## solid Ca(C14H23)2(thf) (C14H23 has SMILES CC(C)c1cc(C(C)C)c(C(C)C)[cH-]1), molecular crystal, space group C2/c, 2 formula units per primitive cell, hypothetical packing copied from the Sr analogue
r2SCAN-D4//rev-vdW-DF2 results
remark: the same calculation in rev-vdW-DF2 missed its lab check on differences between like compounds; melting and decomposition are ignored; this method overstates metal-organics' vapor pressures, on average over tenfold
log10 of the vapor pressure in Pa (25 °C): -6.9
log10 of the vapor pressure in Pa (200 °C): 2.7
log10 of the vapor pressure in Pa (250 °C): 4.2
log10 of the vapor pressure in Pa (300 °C): 5.4
sublimation temperature at a vapor pressure of 1 Torr: 458 K

## solid CB4F6O (SMILES [O+]#C[B-](B(F)F)(B(F)F)B(F)F), molecular crystal, space group P21/c, 8 formula units per primitive cell
r2SCAN-D4//rev-vdW-DF2 results
remark: the same calculation in rev-vdW-DF2 missed its lab check on differences between like compounds; melting and decomposition are ignored
log10 of the vapor pressure in Pa (-75 °C): -3.4
log10 of the vapor pressure in Pa (-25 °C): 0.6
log10 of the vapor pressure in Pa (25 °C): 3.2
sublimation temperature at a vapor pressure of 1 Torr: 275 K

## solid Sn(C6H11S)4 (C6H11S has SMILES [S-]C1CCCCC1), molecular crystal, space group P42/n, 2 formula units per primitive cell
rev-vdW-DF2 results
remark: this method missed its lab check on differences between like compounds; melting and decomposition are ignored; this method overstates metal-organics' vapor pressures, on average over tenfold; a very soft mode may overstate the entropy and pressure; this functional's sublimation energies depend on the pseudopotentials
log10 of the vapor pressure in Pa (175 °C): 0.1
log10 of the vapor pressure in Pa (225 °C): 2.2

## solid Al2Mg(acac)4(OiPr)4, molecular crystal, space group Ccce, 2 formula units per primitive cell
r2SCAN-D4//rev-vdW-DF2 results
remark: the same calculation in rev-vdW-DF2 missed its lab check on differences between like compounds; melting and decomposition are ignored; this method overstates metal-organics' vapor pressures, on average over tenfold
log10 of the vapor pressure in Pa (25 °C): -8.1
log10 of the vapor pressure in Pa (200 °C): 2.6
log10 of the vapor pressure in Pa (250 °C): 4.4
log10 of the vapor pressure in Pa (300 °C): 5.8
sublimation temperature at a vapor pressure of 1 Torr: 460 K

## Mn(C9H9S)(CO)3(s), molecular crystal, space group P21/m, 2 formula units per primitive cell
rev-vdW-DF2 results
remark: this method missed its lab check on differences between like compounds; melting and decomposition are ignored; this method overstates metal-organics' vapor pressures, on average over tenfold; this functional's sublimation energies depend on the pseudopotentials
log10 of the vapor pressure in Pa (25 °C): -1.7
log10 of the vapor pressure in Pa (50 °C): -0.3
log10 of the vapor pressure in Pa (100 °C): 1.9
log10 of the vapor pressure in Pa (150 °C): 3.7
sublimation temperature at a vapor pressure of 1 Torr: 378 K

## solid Fe(C7H3N2)(C5H5) (C7H3N2 has SMILES N#CC1=CC=CC1=C=[N-]), molecular crystal, space group P21/m, 2 formula units per primitive cell
PBE0-D4//rev-vdW-DF2 results
remark: the same calculation in rev-vdW-DF2 missed its lab check on differences between like compounds; melting and decomposition are ignored; this method overstates metal-organics' vapor pressures, on average over tenfold
log10 of the vapor pressure in Pa (25 °C): -2.0
log10 of the vapor pressure in Pa (100 °C): 1.6
log10 of the vapor pressure in Pa (150 °C): 3.2
log10 of the vapor pressure in Pa (200 °C): 4.6
sublimation temperature at a vapor pressure of 1 Torr: 388 K

## solid Al2(hmds)2(Me)2(NH2)2, molecular crystal, space group P21/c, 2 formula units per primitive cell, hypothetical packing copied from the Ga analogue
r2SCAN-D4//rev-vdW-DF2 results
remark: the same calculation in rev-vdW-DF2 missed its lab check on differences between like compounds; melting and decomposition are ignored; this method overstates metal-organics' vapor pressures, on average over tenfold; a very soft mode may overstate the entropy and pressure
log10 of the vapor pressure in Pa (25 °C): -4.0
log10 of the vapor pressure in Pa (125 °C): 1.9
log10 of the vapor pressure in Pa (175 °C): 3.9
log10 of the vapor pressure in Pa (225 °C): 5.5
sublimation temperature at a vapor pressure of 1 Torr: 402 K

## solid Fe(C10H14O2)(CO)3 (C10H14O2 has SMILES CCCC(=O)OC1=CC=CCC1), molecular crystal, space group P21/c, 4 formula units per primitive cell
PBE0-D4//rev-vdW-DF2 results
remark: the same calculation in rev-vdW-DF2 missed its lab check on differences between like compounds; melting and decomposition are ignored; this method overstates metal-organics' vapor pressures, on average over tenfold
log10 of the vapor pressure in Pa (25 °C): 1.7
log10 of the vapor pressure in Pa (50 °C): 2.9
log10 of the vapor pressure in Pa (100 °C): 4.8
log10 of the vapor pressure in Pa (150 °C): 6.2
sublimation temperature at a vapor pressure of 1 Torr: 306 K

## solid Ti2(thd)2(OiPr)6, molecular crystal, space group P-1, 1 formula unit per primitive cell, hypothetical packing copied from the Hf analogue, an ordered model of a disordered crystal
rev-vdW-DF2 results
remark: this method missed its lab check on differences between like compounds; melting and decomposition are ignored; this method overstates metal-organics' vapor pressures, on average over tenfold; a very soft mode may overstate the entropy and pressure; this functional's sublimation energies depend on the pseudopotentials
log10 of the vapor pressure in Pa (25 °C): -7.0
log10 of the vapor pressure in Pa (125 °C): 0.1
log10 of the vapor pressure in Pa (175 °C): 2.5
log10 of the vapor pressure in Pa (225 °C): 4.4
sublimation temperature at a vapor pressure of 1 Torr: 439 K

## solid C3H6NSb (SMILES [CH3][Sb]([CH3])[C]#N), molecular crystal, space group C2/c, 4 formula units per primitive cell
PBE0-D4//rev-vdW-DF2 results
remark: the same calculation in rev-vdW-DF2 missed its lab check on differences between like compounds; melting and decomposition are ignored
log10 of the vapor pressure in Pa (25 °C): 0.2
log10 of the vapor pressure in Pa (75 °C): 2.3
log10 of the vapor pressure in Pa (125 °C): 3.8
sublimation temperature at a vapor pressure of 1 Torr: 344 K